Computed values

| Crystal | Space group | Case | Functional | Remark | Result |
|---|---|---|---|---|---|
| Sc2Au3In | P-3m1, no. 164 | neutral Sc vacancy defect (Vac_Sc) (next to 8 Au and 6 In), 36-site supercell | PBEsol | - | DOS within ~0.4 eV of EF 0.515 states/eV per atom |
| ordered Ba0.5Sr0.5Rh3Zn2 | P6/mmm, no. 191 | - | r²SCAN+SOC | - | DOS within ~0.4 eV of EF 0.956 states/eV per atom |
| ordered MoCoGe0.25Si0.75 | C2, no. 5 | As-on-Si substitution (As_Si) (site 1 of 2), substitution level 1/9 | PBEsol | - | DOS within ~0.4 eV of EF 0.706 states/eV per atom |
| ScFeCo2Sb2 | Pmn21, no. 31 | - | PBEsol | - | DOS within ~0.4 eV of EF 0.506 states/eV per atom; spin polarisation of the electronic states near the Fermi level 40.05 %; largest on-site spin moment 2.696 μ_B |
| VW3Se8 | Pmm2 | neutral W vacancy (site 3 of 3), 24-atom cell | PBEsol | - | DOS within ~0.4 eV of EF 0.611 states/eV per atom; largest on-site spin moment 0.000 μ_B |
| Sc2SbS | R3m, no. 160 | neutral Sc vacancy defect (Vac_Sc) (site 2 of 2), 28-site supercell | MS1 | - | DOS within ~0.4 eV of EF 0.543 states/eV per atom |
| TiNb2Sb | P42/mmc, no. 131 | neutral antisite Ti on the Nb sublattice (Ti_Nb), 32-site supercell | PBEsol | - | DOS within ~0.4 eV of EF 1.111 states/eV per atom |
| CaMgCu | P4/nmm, no. 129 | - | r²SCAN | - | DOS within ~0.4 eV of EF 0.551 states/eV per atom |
| CaAgZnSi2 | I-4m2, no. 119 | - | PBEsol+D3(BJ) | - | DOS within ~0.4 eV of EF 0.202 states/eV per atom |
| Pt3Pd3Zn | P63/m, no. 176 | - | HSE06 | - | DOS within ~0.4 eV of EF 0.952 states/eV per atom |
| Ca4MgIn3 | R-3m, no. 166 | - | r²SCAN+D3(BJ) | - | DOS within ~0.4 eV of EF 0.453 states/eV per atom |
| tetragonal yttrium dicarbide | I4/mmm, no. 139 | Ge-on-C substitution (Ge_C), substitution level 1/16 | PBEsol | - | DOS within ~0.4 eV of EF 0.263 states/eV per atom |
| Ca2AgSi3 | Fmmm, no. 69 | - | r²SCAN | - | DOS within ~0.4 eV of EF 0.191 states/eV per atom |
| Si4GeSn3 | P3m1 | In substituting for Sn (site 1 of 3), 8.33% In | LDA | - | DOS within ~0.4 eV of EF 0.129 states/eV per atom |
| CoPdNi14 | Amm2, no. 38 | - | PBEsol | - | DOS within ~0.4 eV of EF 1.490 states/eV per atom; spin polarisation of the electronic states near the Fermi level -68.07 %; largest on-site spin moment 1.796 μ_B |
| Ta2IrB2 | P4/mbm, no. 127 | neutral antisite Ir on the Ta sublattice (Ir_Ta), 30-site supercell | PBEsol | - | DOS within ~0.4 eV of EF 0.437 states/eV per atom |
| PdAuO2 | P63/mmc, no. 194 | In-on-Au substitution (In_Au), substitution level 1/8 | PBEsol | - | DOS within ~0.4 eV of EF 0.582 states/eV per atom |
| RuNi2Ga3 | P4/mmm, no. 123 | - | HSE06 | - | DOS within ~0.4 eV of EF 0.267 states/eV per atom |
| NbWTi2C4 | R-3m, no. 166 | neutral Nb vacancy defect (Vac_Nb), 32-site supercell | mTASK | - | DOS within ~0.4 eV of EF 0.241 states/eV per atom |
| TaW3S5Te3 | Pm, no. 6 | - | HSE06 | - | DOS within ~0.4 eV of EF 0.311 states/eV per atom |
| Ta3TiV2C6 | P3m1, no. 156 | Ge-on-C substitution (Ge_C) (site 2 of 6), substitution level 1/24 | optB86b-vdW | doubtful: the cells may differ in a second way, such as a distortion that only some of them made, so their differences needn't come from the stated change | DOS within ~0.4 eV of EF 0.393 states/eV per atom |
| Zr6RhSb2 | P31m | Pb substituting for Sb, 1 in 6 | HSE06 | - | DOS within ~0.4 eV of EF 0.612 states/eV per atom |
| ZrPd3Ge2 | Pmc21, no. 26 | Al-on-Ge substitution (Al_Ge) (next to 8 Pd and 1 Zr), substitution level 1/8 | r²SCAN | - | DOS within ~0.4 eV of EF 0.521 states/eV per atom |
| 6H-BaFeO3 | P63/mmc | Rh substituting for Fe (site 1 of 2), 1 in 6 | PBEsol | - | DOS within ~0.4 eV of EF 0.365 states/eV per atom; spin polarisation of the electronic states near the Fermi level -37.60 %; net spin magnetic moment per cell 16.64 μ_B; largest on-site spin moment 3.372 μ_B |